Q: What does r2SCAN-D4//ωB97X-D3(BJ) give for the reactant complex of the gas-phase reaction MoH2Cp2 + Si(NH2)(OSiH3)3 → MoH(NH2)Cp2 + SiH(OSiH3)3 (singlet; second reactant: a molecular model of an amino group on oxide; surface modeled: silicon oxynitride) (remark: not checked against measurements)?
A: The enthalpy at 298 K relative to the separated reactants is -35.0 kJ/mol.

Q: What does ωB97M-V//ωB97X-D3(BJ) give for the reactant complex of the gas-phase protolysis W(OH)2Cl3 + H2O → W(OH)3Cl2 + HCl (doublet) (remark: not checked against measurements; strong spin-orbit coupling is left out)?
A: The enthalpy at 298 K relative to the separated reactants is -69.3 kJ/mol.

Q: What does r2SCAN-D4//ωB97X-D3(BJ) give for the product complex of the gas-phase ligand exchange SnCl2 + Al(N(CH3)2)3 → Sn(N(CH3)2)Cl + Al(N(CH3)2)2Cl (spin singlet) (remark: not checked against measurements)?
A: The enthalpy at 298 K relative to the separated reactants is -218.7 kJ/mol.

Task: estimate the r2SCAN-D4//ωB97X-D3(BJ) result for the product complex of the gas-phase protolysis Ir(CH2CHCHCH2)Cp + N2H4 → Ir(CH2CHCHCH2)(NH2NH) + CpH (spin singlet) (remark: not checked against measurements).
Answer: enthalpy at 298 K relative to the separated reactants 47.2 kJ/mol

Task: estimate the ωB97M-V//ωB97X-D3(BJ) result for the complex between the products HfH3F and HF of the gas-phase HfH2F2 + H2 protolysis (spin singlet) (remark: not checked against measurements).
Answer: enthalpy at 298 K relative to the separated reactants 200.3 kJ/mol

Q: What does PW6B95-D3(BJ)//ωB97X-D3(BJ) give for a gas-phase ligand-exchange intermediate (reactants WH3F3 + AlH3, products WH4F2 + AlH2F) (singlet state, old and new bonds both present) (remark: not checked against measurements)?
A: The enthalpy at 298 K relative to the separated reactants is -170.9 kJ/mol.

Task: estimate the PBE0-D3(BJ)//ωB97X-D3(BJ) result for an intermediate of the gas-phase ligand exchange TaI5 + Al(N(CH3)2)3 → Ta(N(CH3)2)I4 + Al(N(CH3)2)2I (singlet state, old and new bonds both present) (remark: not checked against measurements).
Answer: enthalpy at 298 K relative to the separated reactants -119.8 kJ/mol

Q: What does PBE0-D3(BJ)//ωB97X-D3(BJ) give for the post-reaction complex of the ligand exchange W(CH3)6 + AlH3 → WH(CH3)5 + AlH2(CH3) in the gas phase (spin singlet) (remark: not checked against measurements)?
A: The enthalpy at 298 K relative to the separated reactants is -185.0 kJ/mol.